compound & symmetry & case & method & average electron effective mass [m_0] \\
\hline
Ge$_{2}$Si$_{3}$ & R3m, No. 160 & biaxial ε$_{∥}$ = +1%, (0001) plane & GFN1-xTB (tight binding) & 0.33 \\